{"compound": "triclinic Hf4As8O27", "space_group": "P1", "method": "derived from HSE06, and from the study of self-trapping (r²SCAN, with the carrier's self-interaction removed), with any spin-orbit correction", "theoretical energy gap, corrected for any spin-orbit coupling, minus the depth of the self-trapped electron state below the CBM [eV]": 1.60}
{"compound": "orthorhombic CsNaWOF6", "space_group": "Cmc2_1", "method": "derived from HSE06, and from the study of self-trapping (r²SCAN, with the carrier's self-interaction removed), with any spin-orbit correction", "theoretical energy gap, corrected for any spin-orbit coupling, minus the depth of the self-trapped electron state below the CBM [eV]": 4.35}